DFT results

the monolayer WS₂/Ta(100) interface was studied in r2SCAN+rVV10 with HSE06 band edges (remark: the sheet didn't stay whole; this method failed a lab check: a barrier's change between two contacts, against spectra), where its electron barrier equals 0.696 eV and its hole barrier equals 1.37 eV. Within r2SCAN+rVV10 with HSE06 band edges, Fm-3m Pt(111) on P63mc BeO(0001)B, fit 3 (remark: this method failed a lab check: a barrier's change between two metals on one substrate) is found to have an electron barrier of 5.51 eV and a hole barrier of 4.08 eV. Within r2SCAN+rVV10 with HSE06 band edges, P63/mmc Zn(0001) on P-3m1 La2O3(0001) (remark: this method failed a lab check: a barrier's change between two metals on one substrate) is found to have an electron barrier of 1.90 eV and a hole barrier of 3.37 eV. Within r2SCAN with HSE06 band edges, Cu on BAs(001) (remark: this method failed a lab check: a barrier's change between two contacts on one III–V crystal; this method failed a lab check: a barrier's change between two nitrides or other such compounds on Si or Ge) is found to have an electron barrier of 1.43 eV and a hole barrier of 0.332 eV. the K–Cd₂SeTe(110) interface was studied in r2SCAN with HSE06 band edges (remark: this method failed a lab check: a barrier's change between two contacts on one III–V crystal; this method failed a lab check: a barrier's change between two nitrides or other such compounds on Si or Ge), where its electron barrier equals -0.0537 eV and its hole barrier equals 1.15 eV. As measured, Re on GaAs has a Schottky barrier for electrons of 0.87 eV (film, 1e+16 carriers per cm³, MOCVD-grown GaAs, metal deposited in UHV, I-V). the Re–GaAs(001) interface was studied in r2SCAN with HSE06 band edges (remark: this method failed a lab check: a barrier's change between two contacts on one III–V crystal; this method failed a lab check: a barrier's change between two nitrides or other such compounds on Si or Ge), where its electron barrier equals 0.754 eV and its hole barrier equals 0.471 eV. Within r2SCAN+rVV10 with HSE06 band edges, R-3c LaCuO3(01-12) on P63mc ZnO(11-20) (remark: this method failed a lab check: a barrier's change between two metals on one substrate) is found to have an electron barrier of 0.922 eV and a hole barrier of 1.60 eV. orthorhombic Ag₃Sn(100) on top of cubic Na₂S(111) was studied in r2SCAN+rVV10 with HSE06 band edges (remark: this method failed a lab check: a barrier's change between two metals on one substrate), where its electron barrier equals 1.86 eV and its hole barrier equals 1.73 eV. the interface between Pd(111) and WO₃(−101) was studied in r2SCAN+rVV10 with HSE06 band edges, where its electron barrier equals 0.100 eV. the TiGe₂–CdS(0001) interface was studied in r2SCAN with HSE06 band edges (remark: this method failed a lab check: a barrier's change between two contacts on one III–V crystal; this method failed a lab check: a barrier's change between two nitrides or other such compounds on Si or Ge), where its electron barrier equals -0.113 eV and its hole barrier equals 2.28 eV. Fm-3m VN(100) on R-3m Ba3P2O8(0001) was studied in r2SCAN+rVV10 with HSE06 band edges (remark: this method failed a lab check: a barrier's change between two metals on one substrate), where its electron barrier equals 4.64 eV and its hole barrier equals 2.42 eV. Within r2SCAN with HSE06 band edges, the α-FeSi₂–GaAs(001) interface (remark: this method failed a lab check: a barrier's change between two contacts on one III–V crystal; this method failed a lab check: a barrier's change between two nitrides or other such compounds on Si or Ge) is found to have an electron barrier of 0.843 eV and a hole barrier of 0.382 eV. Fm-3m Co2FeGa(111) on P-3m1 BaMg2As2(0001) was studied in r2SCAN+rVV10 with HSE06 band edges (remark: this method failed a lab check: a barrier's change between two metals on one substrate), where its electron barrier equals 0.251 eV and its hole barrier equals 1.32 eV. monoclinic TaSe₃(10-1) on top of zinc-blende AlSb(110) was studied in r2SCAN+rVV10 with HSE06 band edges (remark: this method failed a lab check: a barrier's change between two metals on one substrate), where its electron barrier equals 0.846 eV and its hole barrier equals 0.708 eV. the interface between Pt₃Sn(111) and polar orthorhombic hafnia-structured ZrO₂(110) was studied in r2SCAN+rVV10 with HSE06 band edges, where its electron barrier equals 2.70 eV. Within r2SCAN+rVV10 with HSE06 band edges, P4/mmm PdHg(101) on R-3 ZnSnF6(11-20) (remark: this method failed a lab check: a barrier's change between two metals on one substrate) is found to have an electron barrier of 0.172 eV and a hole barrier of 6.15 eV.